Computed values

## Sc2WAl3 (space group P6_3/mmc)
r2SCAN results
Im ε_inter at ħω = 3 eV: 14
Im ε_inter at ħω = 5 eV: 8.8

## Hf2Ru12P7 (space group P-6)
r2SCAN results
volume per atom: 14 Å³ per atom

## HfNiRhPt (space group Pmmm)
r2SCAN results
average QTAIM charge of Hf: 1.82 e
average QTAIM charge of Ni: -0.09 e
average QTAIM charge of Rh: -0.65 e
average QTAIM charge of Pt: -1.08 e

## LaMg3Cu8 (space group R3m)
r2SCAN results
enthalpy of formation: -0.1 eV per atom

## FeGe4P4 (space group P1)
r2SCAN results
average electron effective mass: 0.47 m_e

## Ti3MoC4 (space group I4/mmm)
r2SCAN results
plasma frequency ωp: 4.74 eV
root-mean-square Fermi velocity: 5.58 ×10⁵ m/s
λ × ρ0: 12.5 ×10⁻¹⁶ Ω m²
ħω_p,min: 3.47 eV
maximum plasma frequency: 5.26 eV
ρλ product along the best axis: 10.3 ×10⁻¹⁶ Ω m²

## C11H10ClNO3 (space group P2_1)
r²SCAN+rVV10 results
volume per atom: 10 Å³ per atom

## La2InSb (space group Cmcm)
r²SCAN+rVV10 results
Im ε_inter at ħω = 3 eV: 10
Im ε_inter at ħω = 5 eV: 9.5

## CsNaTiF6 (space group Pbcm)
HSE06 results
calculated band gap Eg: 7.1 eV

## NaSbO2F2 (space group P2_1/c)
r2SCAN results
conduction-band effective mass at 4° from the c axis: 0.51 m_e
me*[010]: 0.54 m_e
conduction-band effective mass 4° off the bc-plane normal: 0.86 m_e

## NiPSe (space group P213)
r2SCAN results
DOS at the Fermi level: 0.54 per eV per atom

## Ba11Bi10 (space group I4/mmm)
r²SCAN+rVV10 results
fractional change in magnetic moment per fractional change in volume: 0.55
modulus of hydrostatic compression: 29.7 GPa

## KSrBr3 (space group R-3)
r²SCAN+rVV10 results
effective mass of electrons in the (001) plane: 0.39 m_e
conduction-band effective mass along c: 0.41 m_e

## Hf5NbSi4 (space group P4/m)
r2SCAN results
average volume of hafnium atoms by Bader partitioning: 15.3 Å^3
average volume of niobium atoms by Bader partitioning: 18.4 Å^3
average volume of silicon atoms by Bader partitioning: 20.2 Å^3

## La3Sb5O12 (space group I-43m)
r2SCAN results
average volume of lanthanum atoms by Bader partitioning: 18.4 Å^3
average volume of antimony atoms by Bader partitioning: 23.3 Å^3
average volume of oxygen atoms by Bader partitioning: 14.9 Å^3

## CeSn2S4 (space group Cmcm)
r2SCAN results
volume per atom: 24 Å³ per atom

## K2AcBiTe4 (space group P2/m)
r²SCAN + spin-orbit coupling results
valence-band spin splitting Δv: 0.00 meV
spin-splitting coefficient αVB: 0.00 eV Å
conduction-electron spin splitting: 0.00 meV
spin-splitting coefficient α for conduction electrons: 0.00 eV Å

## Ca2ZnSb2 (space group Pnma), Mössbauer signal from 121Sb nuclei
r²SCAN+rVV10 results
mean IS (vs. InSb): 1.23 mm/s

## Fe2TcBr8 (space group C2/m)
HSE06 results
max abs(m) in Fe atomic spheres: 3.52 μ_B
max abs(m) in Tc atomic spheres: 2.25 μ_B

## K4Mg2PbSn (space group Amm2)
r²SCAN shifted to the HSE06 gap + spin-orbit coupling results
calculated E_onset − Eg: 0.34 eV
direct absorption onset at α = 10 μm⁻¹: 1.17 eV
α_dir(589 nm): 70 per μm
photovoltaic efficiency limit of a 0.5 μm film from direct optical transitions: 1.6 %

## YBiO3 (space group Pnma)
r2SCAN results
4d orbital population per Y atom (occupied states): 1.2
occupied Y 4d band center relative to the valence band maximum: -3.19 eV
6s orbital population per Bi atom (occupied states): 1.7
occupied Bi 6s band center relative to the valence band maximum: -8.20 eV
6p orbital population per Bi atom (occupied states): 1.4
occupied Bi 6p band center relative to the valence band maximum: -3.66 eV

## TiVCo2 (space group P4/mmm)
r2SCAN results
product of resistivity and electron mean free path along the least favourable axis: 12.5 ×10⁻¹⁶ Ω m²
charge-current spin polarization Pj: 40 %

## Pd2CuAu (space group P4/mmm)
r2SCAN results
incompressibility: 172 GPa

## K2PdBr5 (space group I4mm)
HSE06 results
calculated band gap Eg: 0.9 eV